{"compound": "chalcopyrite-type BeSiP2", "method": "hybrid DFT (HSE06)", "calculated band gap [eV]": 1.89}
{"compound": "monoclinic WO3", "space_group": "P21/c", "system": "+1% uniaxial strain along [010]", "lab value": "unstrained WO3 (P21/c): band gap 2.6 eV", "method": "r2SCAN0+SOC", "remark": "doubtful: the cells may differ in a second way, such as a distortion that only some of them made, so their differences needn't come from the stated change", "calculated band gap [eV]": 3.87}